Simulation summary

crystal; system; method; remark; ΔIIR gained per cell (equal-height single line) [km/mol]
OH-terminated α-cristobalite SiO2(101) with 4.9 single Si-OH groups per nm²; gain peak (mostly the O-H stretch of OH bonded to Ru and Si) in the infrared difference spectrum (after less before, reacting groups only, field normal to the surface, 20 cm-1 line width) of the step O-Ru(C5H5)* + H2O → O-Ru(OH)* + CpH (earlier: RuCp2 binds at O-H and loses Cp as CpH), A_cell = 1.6 nm²; r2SCAN+rVV10; "not checked against measurements; the product may have lower forms"; 32